Calculated properties

Compound	System	Theory	Remark	Adsorption energy before reaction (negative if bound) [eV]	Reaction energy (from the separated reactants to the product) [eV]
Si(100)-(2×1), with one H on each dimer atom	etch step (*Si)2(*SiH)GeF + HF(g) → (*Si)2GeF2 + *SiH2 (HF breaking the Ge-Si dimer bond; Ge in place of the reacting Si atom), 1.18 nm² cell	ωB97M-V//r2SCAN+rVV10 with a CCSD(T) cluster correction	not checked against measurements	-0.42	-0.64